Calculated properties

Within r2SCAN+rVV10, Na5EuTaAs4 (Cc) is found to have an abs(C<sub>Q</sub>) for Ta of 540 MHz and a highest pure quadrupole resonance frequency of tantalum of 115 MHz.